formula & space group & case & method & remark & result \\
\hline
MnFeSi & Cm & - & r2SCAN & - & total magnetic moment per atom 0.00 μB per atom \\
W2Ta3C5 & R-3m & - & PET-OMAD-S (machine-learned potential) & - & E_form -0.33 eV atom⁻¹ \\
NbAu & P4/mmm & - & r2SCAN & - & V/N 17.4 Å3/atom \\
C20H18N4 & P-1 & - & r2SCAN+D3(BJ) & without LO-TO splitting & top zone-centre optical mode 3203 cm-1 \\
CoNi6Ga & P4/mmm & - & HSE06 & - & calculated energy band gap 0.00 eV \\
V4ZnC2As & P-6m2 & - & PBEsol & - & E_form -0.52 eV atom⁻¹ \\
Fe13Ga3 & Amm2 & at 2.5 GPa & TASK & - & N(E) within ~0.4 eV of E_F 0.471 states/eV per atom; spin polarization near the Fermi level -44.65 %; largest single-site spin moment (m_max) 2.856 Bohr magnetons \\
Co6CuAu & P2/m & - & PET-OMat-S (machine-learned potential) & without LO-TO splitting & top zone-centre optical mode 277 cm-1 \\
Co2NiCuAl4 & Pmm2 & - & EAM (force field) & - & wavenumber of the lowest-lying optical phonon at the Brillouin zone centre (negative if imaginary) -43.19 cm-1 \\
B2PAs & I-42d & - & r2SCAN & - & Debye temperature from elastic constants 853.0 K \\
Pb5HgO6 & C2/m & - & MACE-MPA-0 (machine-learned potential) & - & V/N 18.3 Å3/atom \\
YGaN2 & R-3m & - & LAK & - & electron effective mass 0.45 m_e \\
IrRh4 & I4/m & - & HSE06 & - & E_form -0.01 eV atom⁻¹ \\
ZrNi2In5 & I4/mmm & - & r2SCAN & - & calculated energy band gap 0.00 eV \\
Cu2CdSiS2Se2 & C2 & - & HSE06 & - & calculated E_g^dir 1.886 eV; hole effective mass m_h* harmonically averaged over directions 0.470 m_e; G_VRH 28.18 GPa; Young's modulus (Voigt–Reuss–Hill average) 74.26 GPa; Poisson's ratio from the Hill-averaged bulk and shear moduli 0.317; longitudinal wave velocity of the polycrystalline aggregate 4.667 km/s \\
WSeTe & - & 2D sheet & PET-OMat-S (machine-learned potential) & - & average in-plane Young's modulus of the sheet 90.71 N/m \\
Zn2Cd2SSeTe2 & Amm2 & - & PBEsol & - & V/N 27.1 Å3/atom \\
In5GaAl2Sb8 & Cm & - & PET-OMat-S (machine-learned potential) & doubtful: it relaxed to a cell whose proportions differ from the given one's by over 8% & G_VRH 24.50 GPa; Young's modulus (Voigt–Reuss–Hill average) 63.22 GPa; Poisson's ratio from the Hill-averaged bulk and shear moduli 0.290; longitudinal wave velocity of the polycrystalline aggregate 3.575 km/s; S-wave velocity of the polycrystalline material 1.944 km/s; Debye temperature from elastic constants 215.8 K \\
Hf6NO & R-3 & - & SevenNet-0 (machine-learned potential) & - & G_VRH 37.13 GPa; Young's modulus (Voigt–Reuss–Hill average) 101.4 GPa; c11 174.4 GPa; c12 98.42 GPa; c13 102.9 GPa; c33 173.6 GPa \\
ScC3O6H3 & R3m & - & r2SCAN & - & V/N 8.6 Å3/atom \\
HfAuCuIn & F-43m & on the lattice of HfPdCuIn & PBEsol & - & calculated energy band gap 0.00 eV \\
chalcopyrite-type CuPN2 & - & +1.2% biaxial strain in the (001) plane & PBEsol & - & median photon energy hν for optical transitions 7.159 eV; elastic strain energy 2.025 meV atom⁻¹; mean in-plane stress (negative in compression) 3.324 GPa \\
NbNi7 & Fm-3m & - & PBEsol & doubtful & N(E) within ~0.2 eV of E_F 1.170 states/eV per atom; spin polarization near the Fermi level -38.30 %; largest single-site spin moment (m_max) 0.626 Bohr magnetons \\
Ga2B2P3Sb & R3m & +3% biaxial strain in the (0001) plane & LAK & - & hole effective mass m_h* harmonically averaged over directions 0.237 m_e \\
Cu2HgSiSe2Te2 & Aem2 & - & r2SCAN & - & hole effective mass m_h* harmonically averaged over directions 0.201 m_e; energy difference ΔE with respect to the Fmm2 ordered configuration 26.73 meV atom⁻¹ \\
moganite (SiO2) & - & -0.8% biaxial strain in the (010) plane & r2SCAN & - & distance from O to its farthest first-shell neighbor 1.622 Å; strain component in the direction normal to (010) 0.019 % \\
TiIrSi & P-62m & - & PBEsol & - & N(E) within ~0.2 eV of E_F 0.682 states/eV per atom \\
Ca3Ga3Si2SbO14 & P321 & +3% biaxial strain in the (0001) plane, other dimensions held & PBEsol & - & electron effective mass 0.43 m_e \\
WCo2Pt & I4/mmm & at 5 GPa & WC & - & N(E) within ~0.4 eV of E_F 1.047 states/eV per atom; largest single-site spin moment (m_max) 0.737 Bohr magnetons \\
Au4Sn2BiSb & Cccm & - & PBEsol & - & V/N 23.1 Å3/atom \\
InScZnO4 & R3m & - & r2SCAN & - & electron effective mass 0.28 m_e \\
Ta4W5 & P-3m1 & - & PBEsol & - & V/N 16.4 Å3/atom \\